Computed values

Compound, Space group, Method, Energy above the convex hull [meV per atom], E_coh [eV per atom], Density [g/cm^3]
BaLiCsP2O7, P2_1/c, DFT-r2SCAN, 0.0, 5.32, 3.76